{"compound": "amorphous 3:2:1 indium-gallium-zinc oxide", "system": "O atom (neighbours Ga at 1.82 Å (which has 4 O), Ga at 1.88 Å (5 O), In at 2.10 Å (5 O); 3.81 Å from the defect) at an O vacancy holding one H (charge -1; as H on metal; the missing O was bonded to 2 In, 1 Ga and 1 Zn; nearest metals Zn at 1.8 Å, Ga at 2.0 Å, In at 2.2 Å, In at 2.6 Å and In at 3.3 Å)", "method": "HSE06 ΔSCF on r²SCAN geometries", "remark": "not checked against measurements; a learned potential made the glass; it may ionize in a larger cell; metals trap two of the electrons, and in HSE06 such forms are almost never as stable as charge +1; includes a lasting rearrangement of the glass; without the cell's charged background, about 0.2 eV higher per unit of positive charge", "O 1s core-level binding energy shift relative to the O average in the defect-free film [eV]": 0.24}
{"compound": "amorphous InGaZnO4 with 6.9 OH per nm²", "system": "N atom (bonded to 2 C and Si) of intact adsorbed SiH2(NEt2)2, coverage 0.43 per nm²", "method": "PBEsol ΔSCF on r²SCAN+rVV10 geometries", "remark": "its lab check passed, but had no case like this; one small patch, and a learned potential made the glass; the surface is metastable, as it has a lower form; at best metastable, as a reacted form is lower; a bond of the surface opens", "N 1s BE (vs. E_vac of the adsorbate-free surface, one-point calibration to experiment) [eV]": 402.66}
{"compound": "Al(100) surface carrying 6.3 adsorbed sulfur atoms per nm², with no termination before adsorption", "system": "reaction 1/2 S2(g) → S(surface), 1.27 nm² cell", "method": "r²SCAN+rVV10", "remark": "this method missed its lab check; a rebuilt layer, which a real surface needn't reach", "average ΔE of reaction over the coverage range from zero to the present coverage [eV]": -2.70, "coverage-averaged reaction energy, 3.1 nm⁻² → this coverage [eV]": -2.70}
{"compound": "hafnium zirconate", "space_group": "Pc", "system": "nitrogen-titanium pair (N_O–Ti_Hf), polar orthorhombic phase, Hf and Zr in alternate (001) planes, charge 0, spin 1/2, on the O site with 2 Hf and 1 Zr at a mean 2.11 Å, about C1 symmetry, nucleus: O with 1 Hf at 2.10 Å, 2 Zr at 2.10 to 2.23 Å and 1 Ti at 2.32 Å, 2.69 Å from the atom with the most spin", "method": "DD-PBE0 on HSE06 geometries", "remark": "this charge is never the stable one", "isotropic ¹⁷O HFCC [MHz]": -18.6, "electron–nuclear dipolar coupling constant T for ¹⁷O (A∥ = A_iso + 2T) [MHz]": -6.31, "¹⁷O quadrupolar coupling constant C_Q [MHz]": -2.04, "spin density integrated over the atom's Voronoi cell [electrons]": 0.038}
{"compound": "an N vacancy with added 2 H near the interface of Si3N4 on the polar faces of GaN", "system": "6.0 Å into the GaN from interface 2, the N face, (000-1), of GaN against Si3N4", "method": "HISS", "remark": "one site in one model; a metastable level in HSE06; the same calculation in HSE06 missed its lab check", "Fermi level position above the GaN VBM where the stable charge state changes between +1 and 0 [eV]": 3.90, "Fermi level position above the GaN VBM where the stable charge state changes between 0 and -1 [eV]": 3.53}
{"compound": "H2O2-driven aqueous oxidation of the Si-C bond of the cluster Si(OH)2F-CH2SiH3, modelling SiC or SiCO", "system": "3 further explicit waters, etchant at 1 mol/L, multistep oxidation", "method": "ωB97M-V/C-PCM//B3LYP-D4", "remark": "this method missed its lab check; probably too high, as this functional overestimates saddles with a long O-O bond", "effective activation Gibbs energy at 25 °C (maximum rise above the lowest preceding minimum, reactants included) [kJ/mol]": 144.1, "base-10 logarithm of the per-bond Eyring rate in s⁻¹ at 25 °C and an etchant concentration of 1 mol L⁻¹": -12.5}
{"compound": "step CH3CH2OH* → CH2CH2OH* + H* on p-cymene-precovered Ru(0001) (0.6 p-cymene/nm²)", "system": "1.59 nm² cell, cymene: p-cymene", "method": "rev-vdW-DF2", "remark": "this method missed its lab check on clean surfaces' barriers; the clean surface's cell may differ in width", "change in transition-state energy from the clean surface, with both energies relative to the gas [eV]": 0.18}
{"compound": "cubic titanium(III) nitride (243)", "space_group": "Fm-3m", "system": "unreconstructed, vicinal to N-ended (111), lowest-energy edge termination in PBEsol at midway chemical potentials, whose least coordinated atom is N with 3 neighbours, with 1 fewer N atom per period than the crystal and its terraces would have", "method": "LDA on rescaled PBEsol geometries", "remark": "not checked against measurements", "specific surface energy (chemical potentials midway between the pure elements' limits) [J/m^2]": 3.45}
{"compound": "wurtzite aluminium nitride", "system": "titanium-zirconium pair (Ti_Al–Zr_Al), charge +1, spin 1/2, about Cs symmetry, nucleus: Al with 4 N at 1.87 to 1.90 Å, 3.16 Å from the atom with the most spin, mean of 2 alike", "method": "r²SCAN on HSE06 geometries", "remark": "the isotropic part lacks core polarization", "²⁷Al Fermi contact coupling A_iso [MHz]": 10.1, "²⁷Al anisotropic hyperfine constant b (A∥ = a + 2b) [MHz]": 0.82}
{"compound": "hexagonal pentatitanium trisilicide", "space_group": "P63/mcm", "system": "iron diffusion by exchange with a vacancy, on Ti's site, paired with a vacancy of Ti", "method": "optB86b-vdW on r²SCAN geometries", "remark": "not checked against measurements; a lower path may be missing; activation energies built on it missed their lab check", "diffusion barrier along [001] [eV]": 2.59, "upper bound on the migration barrier for three-dimensional diffusion [eV]": 2.62, "highest transition-state energy among the impurity hops, referenced to the ground-state impurity–vacancy complex [eV]": 2.59}
{"compound": "hexagonal niobium(III) nitride", "space_group": "P-6m2", "system": "carbon hopping between interstitial positions, at rest C takes a site of N and pushes that atom out, at the highest saddle for diffusion within the (001) plane, C next to 2 N", "method": "r2SCAN meta-GGA", "q_Bader(C) [e]": -0.57, "V_Bader(C) [Å³]": 7.1}
{"compound": "Lu/F co-substituted anatase TiO2 with 1 Lu on the Ti sublattice and 1 F on the O sublattice per 16 f.u.", "system": "lowest arrangement found, stress-free, space group Pm, the ideal anatase cell's axes a ≤ b", "method": "r²SCAN+rVV10", "remark": "not checked against measurements; functionals disagree on whether it's polar; includes local shifts around the defects", "mean Ti polar displacement ⟨u_a⟩ [angstrom]": 0.000, "site-averaged Ti polar displacement δ_b [angstrom]": 0.003, "mean Ti polar displacement along the c axis [angstrom]": 0.017}
{"compound": "V_As + F near the Al2O3/In0.5Ga0.5As(001) interface with cation termination", "system": "7.9 Å into the In0.5Ga0.5As from interface 1, the upper cation-terminated (001) face of In0.5Ga0.5As against Al2O3", "method": "HSE06 hybrid DFT", "remark": "one site in one model; not checked against measurements", "fluorine binding energy (positive when bound, relative to the free atom) for a charge-conserving reaction at q = +1 [eV]": 4.20, "fluorine binding energy (positive when bound, relative to the free atom) for a charge-conserving reaction at q = 0 [eV]": 4.99, "energy gain upon attaching an isolated fluorine atom with the electron chemical potential at the VBM of In0.5Ga0.5As [eV]": 4.79, "energy released on binding a free F atom with the Fermi level in the middle of the In0.5Ga0.5As band gap [eV]": 4.53, "F removal energy referenced to the free atom at E_F = E_v + E_g of In0.5Ga0.5As (positive if bound) [eV]": 4.75}
{"compound": "Co(iPr-dad)2 adsorbed on Co/Si-terminated CoSi(100) precovered with 3.8 I per nm²", "system": "1.56 nm² cell, iPr-dad: 1,4-diisopropyl-1,4-diazabutadiene", "method": "r²SCAN+rVV10//rev-vdW-DF2", "remark": "the same calculation in rev-vdW-DF2 missed its lab check on clean surfaces; the energy of spin polarization is rev-vdW-DF2's; the search may have missed a lower arrangement of the layer; the slab's lower magnetic state isn't used", "energy of adsorption (negative = exothermic) [eV]": -2.24}
{"compound": "SiHCl3 on Si-terminated IrSi(011) (cell axes b < a < c) pre-covered with 19.1 Ir/nm²", "system": "1.57 nm² cell", "method": "RPBE//rev-vdW-DF2", "remark": "the same calculation in rev-vdW-DF2 missed its lab check on clean surfaces; the surface itself rearranges; it may split as it lands", "energy of adsorption (negative = exothermic) [eV]": 0.19}
{"compound": "bare GaN(10-10)", "system": "ordered monolayer of the phosphonic acid C12H24F3O3P (R-PO(OH)2 → RPO3H* + H*, R = 12,12,12-trifluorododecyl, H* on a surface anion)", "method": "rev-vdW-DF2", "remark": "this kind of calculation missed its lab check; at one density or more, protons moved, so the layer isn't quite the equation's product", "surface density that minimises the energy per adsorbed molecule (2.43, 3.04 and 4.06 compared) [molecules/nm²]": 3.04}
{"compound": "the gas-phase ligand exchange SnCl2 + SiH2Cl2 → SnHCl + SiHCl3", "method": "r²SCAN-D4//ωB97X-D3(BJ)", "remark": "not checked against measurements; the saddle lies below the separated products", "enthalpy barrier at 298 K with respect to the free reactants on the singlet potential energy surface [kJ/mol]": 49.0}
{"compound": "amorphous gallium-zinc oxide (5:1 Ga:Zn)", "system": "O atom (bonded to 3 Ga; 3.84 Å from the defect) at interstitial H (charge +1; as a hydroxyl; nearest metals Ga at 2.3 Å, Zn at 2.3 Å, Ga at 2.7 Å, Ga at 3.0 Å and Ga at 3.6 Å)", "method": "r2SCAN meta-GGA", "remark": "such values missed their lab check; a learned potential made the glass", "oxygen-17 quadrupolar coupling C_Q [MHz]": 4.47, "electric field gradient asymmetry parameter": 0.46}
{"compound": "OH-terminated α-cristobalite SiO2(101) with 4.9 single Si-OH groups per nm²", "system": "band of the O-H stretch of hydrogen-bonded OH bonded to Si (the lower in wavenumber of 2 such; one mode per cell) at the reacting site after the step Hf-O-H* + InMe3 → Hf-O-InMe2* + CH4 (earlier: HfCl4 binds at O-H and loses Cl as HCl, then H2O replaces the grafted group's Cl with OH, releasing HCl (three times)), 1.6 nm² cell", "method": "DFT (PBEsol)", "remark": "not checked against measurements; noisy force constants; the product may have lower forms; rough, from few k-points", "integrated IR absorption intensity per cell, summed over both in-plane polarisations [km/mol]": 2500}
{"compound": "AlAs", "space_group": "F-43m", "system": "under a constant hydrostatic pressure of 4 GPa, in tension along [111], other stresses relaxed, stress and strain counted from the hydrostatic state", "method": "r2SCAN meta-GGA", "remark": "not checked against measurements", "theoretical tensile strength, taken at the first true-stress peak [GPa]": 19.9, "engineering strain at the peak of the tensile stress–strain curve [%]": 20}
{"compound": "Si(100)-(2×1) surface with every surface dimer terminated by one I per atom", "system": "etch step (*Si)2(*SiI)SiI + Cl(g) → (*Si)2SiICl + *SiI• (Cl• breaking the Si-Si dimer bond), 1.18 nm² cell", "method": "r²SCAN+rVV10", "remark": "not checked against measurements; includes the strain of a crowded layer; other bonds change too; the product isn't quite the equation's; without the halogen atom's spin-orbit coupling", "reaction energy ΔE = E(product) − E(separated reactants), most favorable site found [eV]": -0.67}
{"compound": "C11b WSi2 with Ni substituted on Si sites at the (114)[1-10] symmetric tilt grain boundary", "system": "one solute atom per 0.82 nm²", "method": "r2SCAN meta-GGA", "remark": "not checked against measurements; the fracture surfaces are metastable", "Rice-Wang change in work of separation per solute atom, solute at its most stable site on either fracture surface (negative if embrittling) [eV]": 1.38, "Δ(2γ_int), solute at its most stable site on either fracture surface [J/m^2]": 0.27, "E(solute at its most stable site on either fracture surface) − E(solute substituted in bulk WSi2) [eV]": -0.59}
{"compound": "a shorted capacitor of polar (Pca21) HfO2 (111) between Ru(0001) electrodes", "system": "6 cation planes thick, hcp Ru strained to fit the film, abrupt single-domain model, polarization counted from cubic fluorite, with 1/2 O removed for each outermost cation at its top interface, polarized away from the top interface", "method": "r²SCAN+rVV10", "remark": "not checked against measurements; includes any change in the interface's reconstruction", "ΔE vs. stoichiometric interface (ref. O2, 0 K, no correction) [eV per O removed]": 4.08}
{"compound": "the reaction Ir(EtCp)(chd)* → Ir(cyclo[C(CHCH3)CHCHCHCH])(chd)* + H* on Ir(211) precovered with 7.7 CO per nm²", "system": "1.82 nm² cell, chd: 1,3-cyclohexadiene", "method": "r²SCAN+rVV10//rev-vdW-DF2", "remark": "the same calculation in rev-vdW-DF2 missed its lab check on clean surfaces' barriers; the barrier may be far too high, as the path may not begin at the reactant's lowest pose; the clean surface's value is doubtful; it binds differently on the clean surface", "change in transition-state energy from the clean surface, with both energies relative to the gas [eV]": 3.53}